Simulation summary

r²SCAN run on orthorhombic Rh2PbGe (#59) finished: density = 11.25 g/cm³, energy above competing phases = -35 meV/atom, cohesive energy = 4.80 eV/atom, states at Fermi level = 0.32 per eV per atom
PBEsol run on NbN on nitride planes Al·Al·Al·Al·Al·Al·Al·Al·Al·Al·Al·Al·Al on GaN at +0% strain, In in channel plane 2 (remark: planes in order from the GaN) finished: sheet density = 37.5 10¹²/cm², mean barrier height = 1.57 eV, least buckling of a nitride plane = 0.55 Å, depth of the electron gas = 3.49 Å, subband splitting = 0.877 eV
r2SCAN+U run on double perovskite Ba2MnMoO6, neutral V_O, at the O-rich extreme finished: formation energy = 4.22 eV
r²SCAN run on tetragonal NdNi2Sb2 (#129) finished: formation energy = -0.68 eV per atom
r²SCAN run on orthorhombic Ba2ScO2(BO3) (#62) finished: volume = 14.0 Å³ per atom
VASP (PBEsol with hybrid band edges) run on InP:Zn (N_Zn = 10^16.72 cm⁻³, T_growth = 850 °C, anion share = 0.9) (remark: in holes, at the solubility limit) finished: log10 of the doping limit per cm³ = 18.23
r2SCAN+rVV10 run on tetragonal antimony oxybromide (SbOBr) (#129) finished: volume = 19.8 Å³ per atom
r2SCAN, with faces that PET-OMat relaxed and DFT didn't run on UOS (P4/nmm) finished: formation energy of a 5 nm particle, from slabs that a learned potential alone relaxed = -2.710 eV per atom